First-principles data

AgAuBi2O4 in C2/m by SevenNet-0 (machine-learned potential) -> bulk modulus 49 GPa